First-principles data

| Crystal | Space group | Method | Result |
|---|---|---|---|
| monoclinic HgS<sub>2</sub>O<sub>7</sub> | P2<sub>1</sub>/c | DD-r²SCANH with spin-orbit coupling | excess of the least direct gap over the band gap by DD-r2SCANH 0.09 eV |
| tetragonal Sc<sub>2</sub>AlSi<sub>2</sub> | I4/mmm | DFT-PBE | net moment 0.00 μB per atom |